{"formula": "Ag4SiCSe6", "sg": "Pm", "xc": "DFT (LDA)", "remark": "doubtful: it relaxed to a cell whose proportions differ from the given one's by over 8%", "energy of formation [eV per atom]": 0.21}
{"formula": "Al1 In6 Sb7", "sg": "R3m, No. 160", "xc": "PBEsol+D3", "volume [Å³ per atom]": 33.7}
{"formula": "Pt1 S4 Te4 Zr3", "sg": "P2/m, No. 10", "xc": "rev-vdW-DF2", "energy of formation [eV per atom]": -0.93}
{"formula": "ReNi7", "sg": "P-6m2", "xc": "MS-B86bl", "energy of formation [eV per atom]": 0.07}
{"formula": "Hg3Mn3Se2Te4", "sg": "P3m1", "xc": "DFT-PBEsol", "density of states within about 0.4 eV of the Fermi level [states/eV per atom]": 0.382, "spin polarisation near the Fermi level [%]": -70.00, "largest spin moment on one atom [μB]": 4.182}
{"formula": "L12 Fe3Ga", "case": "uniaxial [110] strain of +2%", "xc": "OFR2", "net moment [μB per atom]": 1.75}
{"formula": "Ag1 Cl6 Na2 Rh1", "sg": "Fm-3m, No. 225", "xc": "DFT-PBEsol", "hole mass (harmonic mean over directions) [m_e]": 2.073}
{"formula": "Br1 Cl2 Li2 Rb1", "sg": "Immm, No. 71", "case": "uniaxial [010] strain of -1.6%", "xc": "DFT-PBEsol", "calculated smallest direct gap [eV]": 4.866}
{"formula": "Mn1 O4 Se1", "sg": "Cmcm, No. 63", "xc": "DFT (r2SCAN)", "net moment [μB per atom]": 0.83}
{"formula": "Au7 W1", "sg": "I4/mmm, No. 139", "xc": "v2-sregTM", "density of states within about 0.2 eV of the Fermi level [states/eV per atom]": 0.652}
{"formula": "CrPd2Ag", "sg": "P4/mmm", "xc": "PBEsol+SOC", "density of states within about 0.2 eV of the Fermi level [states/eV per atom]": 0.798, "largest spin moment on one atom [μB]": 3.258, "largest orbital moment on one atom, in size [μB]": 0.019}
{"formula": "Bi2SbS4", "sg": "Imma", "case": "-1% uniaxial strain along [100]", "xc": "DFT (r2SCAN)", "longest distance from Bi to its first shell of neighbours [Å]": 2.893}
{"formula": "Bi2 Cs2 Ni1", "sg": "Cmcm, No. 63", "xc": "hybrid DFT (HSE06)", "calculated band gap [eV]": 0.96}
{"formula": "Au1 Ni3 Sb1 Sn2", "sg": "Cm, No. 8", "case": "+1% biaxial strain parallel to (001)", "xc": "DFT (r2SCAN)", "longest distance from Au to its first shell of neighbours [Å]": 2.839, "strain normal to the (001) plane [%]": -0.907}
{"formula": "Fe4 Ga1 In3 Mn8", "sg": "Pm-3m, No. 221", "xc": "DFT (r2SCAN)", "net moment [μB per atom]": 2.35}
{"formula": "Fe1 Mn3 Ti4", "sg": "I4/mmm, No. 139", "case": "uniaxial [001] strain of +1.6%", "xc": "DFT (r2SCAN)", "mean transverse strain [%]": -0.379}